KNaSiF6 [No. 149] was studied in DD-PBE0, where its theoretical direct band gap equals 14.15 eV.

Within HSE, Mg2PbGeAs4 [No. 82] is found to have a theoretical direct band gap of 0.934 eV.

Within HSE, LiK2BiCl6 [No. 146] (fixed LiAg2BiCl6 cell) is found to have a theoretical direct band gap of 5.040 eV.

Within MS0, CsRbCa2Bi2 [No. 99] is found to have a theoretical direct band gap of 1.328 eV.

InAlO3 [C2/m] was studied in rVV10, where its theoretical direct band gap equals 1.670 eV.

ScInS2 [No. 194] was studied in HSE03, where its theoretical direct band gap equals 2.090 eV.

Within B3LYP+SOC, ScBS3 [C2/m] is found to have a theoretical direct band gap of 2.764 eV.

Pb3SnS2Se2 [No. 65] was studied in HISS+SOC (remark: doubtful: the gap is so narrow that the bands may be crossed or inverted), where its theoretical direct band gap equals 0.150 eV.